Simulation summary

crystal; symmetry; functional; result
Zr3I2Br4; P3m1; r²SCAN + spin-orbit coupling; "valence-band spin splitting 100 meV; spin splitting of the conduction band 10 meV"
ordered SnBr0.5Cl1.5; C2/m; r²SCAN+rVV10; theoretical bandgap 2.69 eV
Sr6Au5As; Immm; r2SCAN; "number of electrons in occupied 5d states per Au atom 9.9; band center ε_5d − E_F of occupied Au states -4.58 eV; number of electrons in occupied 4s states per As atom 1.8; band center ε_4s − E_F of occupied As states -10.27 eV; number of electrons in occupied 4p states per As atom 4.8; band center ε_4p − E_F of occupied As states -2.02 eV"
BaAuGe3; I4mm; r2SCAN; "elastic modulus c11 116 GPa; elastic modulus c12 52.1 GPa; elastic modulus c13 42.8 GPa; elastic modulus c33 115 GPa; elastic modulus c44 45.5 GPa; elastic modulus c66 36.9 GPa"